{"compound": "orthorhombic Cs4Ta2S11", "space_group": "Pca2_1", "method": "HSE06", "calculated band gap [eV]": 2.65}
{"compound": "Cs3RbCd2Cl8", "space_group": "P-3m1", "method": "HSE06", "calculated band gap [eV]": 5.52}
{"compound": "rhombohedral Ta3Nb2Mo2", "space_group": "R-3m", "method": "r2SCAN", "calculated band gap [eV]": 0.00}
{"compound": "Fr2ZnSe2", "space_group": "Ibam", "method": "HSE06", "calculated band gap [eV]": 2.72}
{"compound": "Ti2TeS2", "space_group": "P21/m", "method": "HSE06", "calculated band gap [eV]": 0.00}
{"compound": "C24H12Br2F8N6O2", "space_group": "P-1", "method": "HSE06", "calculated band gap [eV]": 2.99}
{"compound": "cubic V6NiRu", "space_group": "Pm-3", "method": "r2SCAN", "calculated band gap [eV]": 0.00}
{"compound": "tetragonal RbAs4F13", "space_group": "I-4", "method": "r2SCAN", "calculated band gap [eV]": 5.92}
{"compound": "rhombohedral VTe2", "space_group": "R-3m", "method": "HSE06", "calculated band gap [eV]": 0.05}
{"compound": "orthorhombic TlSc2F7", "space_group": "Cmmm", "method": "HSE06", "calculated band gap [eV]": 6.19}
{"compound": "trigonal HfVBr6", "space_group": "P-31m", "method": "HSE06", "calculated band gap [eV]": 2.85}
{"compound": "hexagonal InTaS2", "space_group": "P6_3/mmc", "method": "HSE06", "calculated band gap [eV]": 0.00}